Computed values

PbSb2Te4 in R-3m
functional: LAK
remark: doubtful: it includes the strain energy of another functional's geometry
enthalpy of formation: -0.1 eV atom⁻¹

InAl3P3As in Pmm2, +1.5% equibiaxial strain in (001), other strain components zero
functional: DFT-PBEsol
E(ε) − E(0): 5.285 meV per atom
average in-plane normal stress (+ tensile, − compressive): 2.467 GPa

AgAlSiSe4 in I-4
functional: DFT-PBEsol
cell volume per atom: 24 Å3/atom

Zr2TiZn in P42/mmc, on the lattice of Zr2TiAu
functional: DFT-r2SCAN
phonon-limited in-plane resistivity ρab at room temperature: 52.57 micro-ohm cm
c-axis resistivity due to electron-phonon scattering at room temperature: 65.17 micro-ohm cm
electron-phonon coupling strength λ: 0.590
electronic mean free path ℓ at room temperature: 3.517 nm

rubidium zinc chloride in I4/mmm
functional: AM05
enthalpy of formation: -1.7 eV atom⁻¹

Y3ScGe4 in Cm
functional: DFT-PBEsol
K0: 89 GPa

GeSb2Se2Te2 in R-3m, -1% biaxial strain in the (10-10) plane
functional: DFT-PBEsol
softest optical mode frequency at q = 0 (negative if unstable): 25.68 cm-1

La6As2Se3S in C2, keeping the La6P2Se3S lattice
functional: DFT-r2SCAN
theoretical VBM–CBM gap: 0.0 eV